Calculated properties

Compound  Case  Theory  Remark  Interaction energy (1.8 Å apart) [eV]
free pair of neutral carbon and antimony atoms  lowest electronic state found, relative to the separate atoms  scalar-relativistic ωB97M-V  not checked against measurements  -3.049
free pair of neutral sulfur and germanium atoms  lowest electronic state found, relative to the separate atoms  scalar-relativistic Hartree-Fock  not checked against measurements  -2.425